Calculated properties

Within MACE-MPA-0 (machine-learned potential), HfTiZr2Ni2Si6 (space group Cm) is found to have a highest zone-center phonon frequency of the computed cell of 401.4 cm⁻¹ and a TiZrNiSi3–HfZrNiSi3 mixing energy (Amm2 endmembers as reference) of 15.71 meV/atom.

A (010)-oriented surface of La6Ru2Zn (space group C2/m, #12) (7.8 Å film) was studied in r2SCAN, where its N(E) within ~0.2 eV of EF equals 1.015 states/eV per atom.

RbKMg2BiSb (space group Imm2, #44) was studied in HSE06 (remark: doubtful: it includes the strain energy of another functional's geometry), where its RbKMg2Bi2–RbKMg2Sb2 mixing energy (P4mm endmembers as reference) equals 1.210 meV/atom.

Cobalt substituting for vanadium (site 1 of 3) in TiV3O6 (space group R3m, #160) (1 in 9) was studied in r²SCAN+rVV10 (remark: doubtful: it includes the strain energy of another functional's geometry), where its energy of substitution equals 2.6 eV.

Within optB88-vdW, Hf5AlPb2 (space group I4/mcm) (remark: doubtful: it includes the strain energy of another functional's geometry) is found to have a heat of formation of -0.1 eV per atom.

Within BEEF-vdW, Sr6AsP2At3 (space group C2/m, #12) is found to have a Debye temperature ΘD from the average sound velocity of 184.6 K.

ZrTa3Nb4 (space group P4/mmm, #123) was studied in r²SCAN+D3(BJ)-ATM+SOC, where its N(E) within ~0.4 eV of EF equals 1.428 states/eV per atom.

Within r²SCAN+rVV10, a (001)-oriented surface of Mn3Ni2 (space group P4/mmm, #123) (7.6 Å film) (remark: doubtful: it includes the strain energy of another functional's geometry) is found to have a surface energy σ of 3.4 J/m².

Within r²SCAN+D3(BJ)-ATM, Ba4Pd4Li3AgZn4 (space group R3m, #160) is found to have a theoretical band gap Eg of 0.0 eV.

Within r²SCAN+rVV10, a (110)-oriented surface of Cs2TlMnCl6 (space group Fm-3m, #225) (7.5 Å film) is found to have a total magnetic moment per atom of 0.4 μ_B/atom.

Bi substituting for S (next to 1 Co and 3 Cr) in Cr4CoGaS8 (space group F-43m) (1 in 32) was studied in PBEsol (remark: doubtful: the moment doesn't fit the electron count, so bands are partly filled on this k-mesh), where its total magnetization of the cell equals 50.78 Bohr magnetons and its largest on-site spin moment equals 2.716 Bohr magnetons.

Within EAM (force field), Ta4Pt (space group I4/m) is found to have a Voigt–Reuss–Hill shear modulus of 60.01 GPa, a Young's modulus (Voigt–Reuss–Hill average) of 162.8 GPa, a C11 of 268.5 GPa, a C12 of 137.4 GPa, a C13 of 162.9 GPa and a C33 of 237.1 GPa.

A neutral cobalt antisite on the manganese site (site 2 of 2) in Ba3Mn2CoO9 (space group R3m, #160) (30-atom cell, from the pure elements) was studied in r2SCAN (remark: doubtful: the run may have ended in a false, metastable or unconverged electronic or spin state), where its defect formation enthalpy ΔHf equals 3.4 eV.

A neutral vacancy on the titanium sublattice (site 5 of 6) in Ti2CN (space group P3m1, #156) (48-atom cell) was studied in PBEsol, where its N(E) within ~0.4 eV of EF equals 0.245 states/eV per atom.

Within AM05, a (100)-oriented surface of CaAgCuSi2 (space group I-4m2, #119) (8.2 Å film) is found to have a N(E) within ~0.2 eV of EF of 0.336 states/eV per atom.

A (311)-oriented surface of MoCr (space group Fd-3m, #227) (7.2 Å film) was studied in PBEsol, where its E_vac − EF equals 4.1 eV.